DFT results

a mean-field microkinetic model on RPBE//rev-vdW-DF2 (worse than guessing on published processes) predicts that three-step thermal ALD of Al₃Sc with ScI₃, AlCl₃ and H₂ pulses, in that order, on Al₃Sc(111) with mixed Al–Sc termination (doses: 10 Pa for 2 s then 100 Pa for 10 s then 100 Pa for 10 s, with 5 s purges) (remark: this model missed its lab check; saturation is unsure, as dense layers rebuild the surface; etching; that may be false, as this functional puts deposition too far uphill; the amount may depend on the film's assumed reach) has a net GPC (Al, 300 °C) of -11 atoms/nm², a net GPC (Sc, 300 °C) of -3.8 atoms/nm², a net GPC (Al, 400 °C) of -11 atoms/nm² and a net GPC (Sc, 400 °C) of -3.8 atoms/nm². scalar-relativistic r2SCAN predicts that a free pair of neutral technetium and tellurium atoms (pair potential normalized to the Coulomb repulsion of the bare nuclei, lowest electronic state obtained) (remark: not checked against measurements; r2SCAN's free Tc atom has a configuration that isn't the lowest in CCSD(T)) has a screening function at an interatomic distance of 1.8 Å of 0.000335, a screening function at an interatomic distance of 2 Å of -1.6e-05 and a screening function at an interatomic distance of 2.2 Å of -0.000190. HSE06-D3(BJ)//r2SCAN+rVV10 gives MoOCl4 adsorbed on chlorinated monoclinic HfO2(-111), with 2.3 terminal Cl and 6.9 bridging Cl per nm² (1.31 nm² cell) (remark: not checked against measurements; includes the strain of a crowded layer) an E_ads of the molecule (negative = bound) of -0.84 eV. DD-PBE0 predicts that the Cl_O defect in a-In-Ga-O (In/Ga = 1/5) (for EF at the conduction band minimum and ½Cl₂ and ½O₂ reservoirs, at the oxygen site formerly bound to gallium at 1.84, 1.84 and 1.92 Å) (remark: a learned potential made the glass; not checked against measurements; one site in one model; includes a lasting rearrangement of the glass) has a formation energy in charge state +1 of 3.38 eV and a formation energy in charge state -1 of 2.34 eV. HSE06 ΔSCF on r2SCAN geometries predicts that B on Si's site next to Sn on Si's site in α-quartz SiO2 (space group P3221) (charge -1, atom: Sn with 4 O at 1.89 to 1.95 Å, part of the defect) (remark: such values missed their lab check, which had only other elements) has a Sn 3d core-level shift with respect to Sn_Si in the 0 charge state of -1.18 eV. r2SCAN + transition-state theory with r2SCAN vibrations gives substitutional Al on the Hf sublattice paired with a single Hf vacancy in HfAl (space group Cmcm) (remark: this method missed its lab check on diffusion in compounds; its lowest form is Al vacancy plus 2 × Al on Hf's site; a lower path may exist) a log10 of the defect diffusion coefficient along the c axis in cm²/s at 300 °C of -19.3. HSE06-D3(BJ)//r2SCAN+rVV10 gives tricarbonyl(trimethylenemethane)ruthenium adsorbed on a full inhibitor layer of trimethoxy(propyl)silane (bound by Si(nPr)(OMe)3 + H* → SiC5H13O2* + CH4O; 2.0 per nm²), less one molecule per cell, on amorphous WO3 with 4.1 OH per nm² (a model of tungsten's native oxide) (1.46 nm² cell) (remark: not checked against measurements; one patch of a glass that a learned potential made) an E_ads of the molecule (negative = bound) of -0.88 eV. r2SCAN gives WSi₂ (space group I4/mmm) (C11b-type structure, fully relaxed shear deformation in the (001)[110] system) a strain energy at 1.4% shear strain of 1.8 meV/atom, a strain energy at 3.5% shear strain of 11.3 meV/atom, a strain energy at 7% shear strain of 44.9 meV/atom, a strain energy at 10.5% shear strain of 99.2 meV/atom, a strain energy at 14% shear strain of 171.8 meV/atom and a strain energy at 17.5% shear strain of 260.0 meV/atom. scalar-relativistic ωB97M-V predicts that an isolated pair of neutral Mg and Zn atoms (lowest electronic state found, relative to the separate atoms) (remark: not checked against measurements) has an interatomic potential at 0.5 Å of 717.7 eV, an interatomic potential at 0.6 Å of 417.1 eV, an interatomic potential at 0.7 Å of 255.6 eV, an interatomic potential at 0.8 Å of 154.5 eV, an interatomic potential at 0.9 Å of 94.11 eV and an interatomic potential at 1 Å of 59.33 eV. optB88-vdW//rev-vdW-DF2 gives the reaction MoCp(CO)3* → MoCp(CO)2* + CO* on Mo(110) (remark: the same calculation in rev-vdW-DF2 missed its lab check) an activation energy from the adsorbed reactant of 0.46 eV. r2SCAN+rVV10//rev-vdW-DF2 gives adsorbed SiH₂F on the Si termination of C49-TiSi₂(021) (indexed with a < c < b) (remark: the same calculation in rev-vdW-DF2 missed its lab check) a formation energy w.r.t. HF(g) + SiH₄(g) + H₂(g) of -2.13 eV. binary-encounter-Bethe (BEB) theory on Hartree-Fock orbitals with an ωB97M-V threshold gives gaseous IF7 (name: iodine heptafluoride) (remark: not checked against measurements) an electron-impact total ionization cross section (TICS) at 15 eV of 0.0202 Å², an electron-impact total ionization cross section (TICS) at 20 eV of 0.325 Å², an electron-impact total ionization cross section (TICS) at 30 eV of 2.87 Å², an electron-impact total ionization cross section (TICS) at 50 eV of 6.40 Å², an electron-impact total ionization cross section (TICS) at 70 eV of 8.15 Å² and an electron-impact total ionization cross section (TICS) at 100 eV of 9.16 Å². RPBE + a Boltzmann size-effect model predicts that h-Al₂Ti (averaged over crystal orientations, single-crystalline, specularity p = 0, a axis shorter than b) (remark: not checked against measurements; its bulk resistivity comes from a calculation that missed its lab check) has an electrical resistivity at T = 295 K for a square cross-section interconnect line with 5 nm width of 60.5 micro-ohm cm, an electrical resistivity at T = 295 K for a square cross-section interconnect line with 10 nm width of 40.2 micro-ohm cm, an electrical resistivity at T = 295 K for a square cross-section interconnect line with 20 nm width of 29.9 micro-ohm cm and an electrical resistivity at T = 295 K for a square cross-section interconnect line with 50 nm width of 24.0 micro-ohm cm. r2SCAN+rVV10//rev-vdW-DF2 predicts that the reaction SiH3* → SiH2* + H* on Ni/Si-terminated NiSi(010) (axes b < a < c) (remark: not checked against measurements; a pose with a barely broken bond is lower) has a reaction energy at infinite separation of the adsorbed species of -0.95 eV. ωB97M-V//ωB97X-D3(BJ) gives the dissociation of SnOF⁻ into SnF and O⁻ in the gas phase (remark: not checked against measurements) a dissociation energy D_0 of 4.93 eV. LAK on r2SCAN geometries predicts that an O atom (bonded to 4 In; 3.02 Å from the defect) at interstitial H (charge +1; as a hydroxyl; nearest metals In at 2.6 Å, Ga at 2.6 Å, In at 2.6 Å, Ga at 2.6 Å and In at 2.9 Å) in a-In–Ga–Zn–O with cation ratio In:Ga:Zn = 2:1:1 (remark: such values missed their lab check; a learned potential made the glass; includes a lasting rearrangement of the glass) has an electric quadrupole coupling constant C_Q of the O-17 nucleus of -2.47 MHz.